Ca2IrGaC6 (P-6m2), (0001) surface by r²SCAN -> surface energy γ 0.38 J/m2
PdTl2 (Fm-3m), (331) surface by r²SCAN+rVV10 -> surface energy γ 0.77 J/m2
ReOs (Pmma, No. 51), (001) surface plane by GGA-PBE -> surface energy γ 3.00 J/m2
ordered Cs$_{0.5}$Li$_{0.5}$Ir$_2$Ge$_2$ (P4/mmm, No. 123), (001) surface plane, another termination by GGA-PBE -> surface energy γ 0.49 J/m2
V3AlH (Pm-3m), (111) surface by r²SCAN+rVV10 -> surface energy γ 2.53 J/m2
PdPtCu (I4mm, No. 107), (001) surface plane by r²SCAN -> surface energy γ 1.88 J/m2
La$_2$Tl (I4/mmm, No. 139), (110) surface plane by GGA-PBE -> surface energy γ 0.75 J/m2
Cu2GeI4 (P2/m), (001) surface by optB86b-vdW -> surface energy γ 0.14 J/m2
La$_2$AuO$_2$ (I4/mmm, No. 139), (105) surface plane by r²SCAN+rVV10 -> surface energy γ 0.94 J/m2
BaPtSi (P2$_1$3, No. 198), (100) surface plane by r²SCAN -> surface energy γ 1.05 J/m2
CdSb$_2$O$_6$ (P$\bar{3}$1c, No. 163), (0001) surface plane by r²SCAN+rVV10 (remark: may be polar) -> surface energy γ 2.45 J/m2
SrPtAl (P4/nmm), (001) surface by r²SCAN+rVV10 -> surface energy γ 0.46 J/m2
Li$_2$Sr$_3$Rh$_7$ (R$\bar{3}$m, No. 166), (10$\bar{1}$1) surface plane by r²SCAN -> surface energy γ 1.20 J/m2
Cs$_2$SnF$_4$ (I4mm, No. 107), (101) surface plane by r²SCAN+rVV10 (remark: perhaps lowered by a distortion) -> surface energy γ 0.22 J/m2
hexagonal La$_2$O$_3$ (P$\bar{3}$m1, No. 164), (11$\bar{2}$2) surface plane by r²SCAN -> surface energy γ 1.00 J/m2
NdCuSi (P6$_3$/mmc, No. 194), (10$\bar{1}$3) surface plane by r²SCAN -> surface energy γ 1.38 J/m2
LiGaGe (P6$_3$mc, No. 186), (0001) surface plane by GGA-PBE -> surface energy γ 0.61 J/m2
Nd2ZnTiO6 (P21/c), (112) surface by r²SCAN -> surface energy γ 1.23 J/m2
hexagonal Y$_2$O$_2$S, (0001) surface plane by r²SCAN -> surface energy γ 1.07 J/m2
beta-PbF$_2$, (110) surface plane by r²SCAN -> surface energy γ 0.29 J/m2
Ba$_2$PtAg (Pmn2$_1$, No. 31), (012) surface plane by r²SCAN -> surface energy γ 0.48 J/m2
BeAl$_2$O$_4$ (P$\bar{3}$m1, No. 164), (01$\bar{1}$1) surface plane by r²SCAN (remark: may be polar) -> surface energy γ 2.19 J/m2
Pa$_3$Ta (Pm$\bar{3}$m, No. 221), (211) surface plane by GGA-PBE -> surface energy γ 1.63 J/m2
Ca2DySi3 (#62), (301) face by r²SCAN -> surface energy γ 1.08 J/m2
Th$_2$Mo (I4/mcm, No. 140), (110) surface plane by r²SCAN+rVV10 -> surface energy γ 1.36 J/m2
BaNi$_{12}$Be$_6$ (R$\bar{3}$m, No. 166), (11$\bar{2}$3) surface plane, NSP calculation by r²SCAN -> surface energy γ 2.05 J/m2
LaIn$_3$ (Pm$\bar{3}$m, No. 221), (111) surface plane by r²SCAN+rVV10 -> surface energy γ 0.91 J/m2
Pa3Sb (Pm-3m), (111) surface by GGA-PBE -> surface energy γ 1.26 J/m2
LaIr$_2$Al$_2$ (P4/nmm, No. 129), (101) surface plane by GGA-PBE -> surface energy γ 1.46 J/m2
LiBaRh$_4$ (P$\bar{6}$m2, No. 187), (21$\bar{3}$0) surface plane by r²SCAN -> surface energy γ 1.11 J/m2
La$_2$MgGe$_2$ (P4/mbm, No. 127), (210) surface plane by r²SCAN -> surface energy γ 1.13 J/m2
Y$_2$CuO$_2$Br$_3$ (P2$_1$/m, No. 11), (001) surface plane by r²SCAN+rVV10 -> surface energy γ 0.16 J/m2